Task: estimate the PBE0@PBE result for a (010) film of Ga2Se3 (about 12 Å thick, with Te for the outermost Se).
Answer: calculated direct gap E<sub>g</sub>,dir 2.742 eV